Within r²SCAN+rVV10, CsAuSnS3 (space group C2/m) is found to have a hole mass (along b) of 0.48 m_e, a hole mass (at 22° from [101]) of 2.4 m_e and a hole mass (at 11° from [10−1]) of 6.0 m_e.
Within r²SCAN, CaTi2O5 (space group Pbam) is found to have a hole mass (along b) of 1.7 m_e, a hole mass (along c) of 2.5 m_e and a hole mass (along a) of 10 m_e.
Within r²SCAN, CaPuTiO6 (space group P-31c) is found to have a hole mass (in the ab plane) of 13 m_e and a hole mass (along c) of 44 m_e.
Within r²SCAN+rVV10, Rb2Sn2SbP (space group P3m1) is found to have a hole mass (in the ab plane) of 0.40 m_e and a hole mass (along c) of 0.89 m_e.
Within r²SCAN+rVV10, C12H9BrN2O (space group P-1) is found to have a hole mass (at 8° from [1−11]) of 1.4 m_e, a hole mass (at 21° from b) of 5.1 m_e and a hole mass (at 25° from the normal to the bc plane) of 31 m_e.
Within r²SCAN+rVV10, GePSe (space group Pnna) is found to have a hole mass (along c) of 0.79 m_e, a hole mass (along b) of 0.91 m_e and a hole mass (along a) of 0.91 m_e.
Within r²SCAN, Cs2K3OsO6 (space group C2/m) is found to have a hole mass (along b) of 9.1 m_e, a hole mass (at 6° from the normal to the bc plane) of 13 m_e and a hole mass (at 6° from c) of 50 m_e.
Within r²SCAN, Tm3InS6 (space group Pnnm) is found to have a hole mass (along b) of 1.1 m_e, a hole mass (along c) of 1.1 m_e and a hole mass (along a) of 1.2 m_e.
GeO (space group P2_12_12_1) was studied in r²SCAN, where its hole mass (along b) equals 0.57 m_e, its hole mass (along a) equals 1.4 m_e and its hole mass (along c) equals 2.0 m_e.
Within r²SCAN+rVV10, Cs3AgSe2 (space group R-3c) is found to have a hole mass (in the ab plane) of 2.8 m_e and a hole mass (along c) of 2.8 m_e.
Within r²SCAN+U+rVV10, YMnInBr6 (space group P-31c) is found to have a hole mass (in the ab plane) of 1.4 m_e and a hole mass (along c) of 0.65 m_e.
Rb2BeGeSe4 (space group Fddd) was studied in r²SCAN+rVV10, where its hole mass (along a) equals 1.0 m_e, its hole mass (along b) equals 1.1 m_e and its hole mass (along c) equals 11 m_e.
CsCl2 (space group I4/mmm) was studied in r²SCAN+rVV10, where its hole mass (in the ab plane) equals 11 m_e and its hole mass (along c) equals 0.51 m_e.
Within r²SCAN+U, NiIn(BO3)2 (space group P-1) is found to have a hole mass (at 9° from b) of 1.3 m_e, a hole mass (at 24° from the normal to the bc plane) of 3.4 m_e and a hole mass (at 13° from [10−1]) of 14 m_e.
Within r²SCAN+U+rVV10, RbYVBr6 (space group P-31c) is found to have a hole mass (in the ab plane) of 40 m_e.
Within r²SCAN+rVV10, KPbAlCl6 (space group P312) is found to have a hole mass (in the ab plane) of 7.0 m_e and a hole mass (along c) of 8.4 m_e.
Within r²SCAN, K2(OH)Br (space group P21/m) is found to have a hole mass (along b) of 7.6 m_e and a hole mass (at 3° from c) of 24 m_e.
Within r²SCAN, perovskite LaZrO2N is found to have a hole mass (along b) of 0.32 m_e, a hole mass (along a) of 10 m_e and a hole mass (along c) of 16 m_e.
Within r²SCAN, KTlTiO3 (space group C2/c) is found to have a hole mass (at 6° from c) of 0.55 m_e, a hole mass (at 6° from the normal to the bc plane) of 2.7 m_e and a hole mass (along b) of 17 m_e.
Within r²SCAN+U, Y2CoPdO6 (space group P2_1/c) is found to have a hole mass (at 17° from the normal to the ab plane) of 1.9 m_e, a hole mass (along b) of 3.2 m_e and a hole mass (at 17° from a) of 4.3 m_e.
CeAc2NiO6 (space group C2/m) was studied in r²SCAN+U, where its hole mass (along b) equals 0.81 m_e and its hole mass (along c) equals 1.1 m_e.
Within r²SCAN, Sr2(PO4)I (space group P21/c) is found to have a hole mass (along b) of 0.62 m_e and a hole mass (along c) of 6.2 m_e.
Within r²SCAN, SrCaPdO3 (space group C2/m) is found to have a hole mass (along b) of 0.64 m_e and a hole mass (along c) of 8.2 m_e.
Na2NdAcTe4 (space group P2/m) was studied in r²SCAN+rVV10, where its hole mass (normal to the bc plane) equals 0.47 m_e, its hole mass (along c) equals 1.7 m_e and its hole mass (along b) equals 1.7 m_e.